formula; symmetry; functional; electron effective mass along an axis tilted 2 degrees from [10−1] [m₀]; me* along b [m₀]; electron effective mass along an axis tilted 18 degrees from [101] [m₀]
AlBaS4Y; P21/m; r²SCAN+rVV10; 0.51; 0.66; 1.0